DFT results

HSE06 predicts that triclinic La₂Tc₂O₉ (P1̄, no. 2) has a largest sphere-integrated Tc moment magnitude of 0.60 μB.
HSE06 predicts that hexagonal Sr₅Cr₃O₁₂Cl (P6₃, no. 173) has a largest sphere-integrated Cr moment magnitude of 0.78 μB.
HSE06 predicts that trigonal Hg₂ReF₆ (P3̄1m, no. 162) has a largest sphere-integrated Re moment magnitude of 0.89 μB.
HSE06 predicts that Sr7CaMn3Ti5O24 (Cm) has a largest sphere-integrated Mn moment magnitude of 2.58 μB.